| crystal | method | remark | electron barrier from the lower sheet into the upper [eV] |
|---|---|---|---|
| MoSeS/Mo0.25W0.75Te2 vdW heterojunction | r²SCAN+rVV10 with HSE06 band edges | - | -0.658 |
| PtSeTe/Mo0.25W0.75S2 vdW heterojunction | r²SCAN+rVV10 with HSE06 band edges | - | 0.146 |
| WSSe on PtSTe | r²SCAN+rVV10 with HSE06 band edges | - | 0.417 |
| MoSTe/WSe2 vdW heterojunction | r²SCAN+rVV10 with HSE06 band edges | - | 0.207 |
| MoS2 on PtTeS | r²SCAN+rVV10 with HSE06 band edges | - | 1.05 |
| PtTeS on Mo0.25W0.75S2 | r²SCAN+rVV10 with HSE06 band edges | - | -1.28 |
| PtTeS/Mo0.5W0.5Se2 vdW heterojunction | r²SCAN+rVV10 with HSE06 band edges | unreliable, as it has next to no gap | -1.43 |
| MoSTe on GaS | r²SCAN+rVV10 with HSE06 band edges | - | 0.262 |